{"compound": "ScInO3", "space_group": "R3c", "method": "DFT-PBEsol", "elastic stiffness c13 [GPa]": 118.7, "elastic stiffness c33 [GPa]": 230.0, "elastic stiffness c44 [GPa]": 71.26}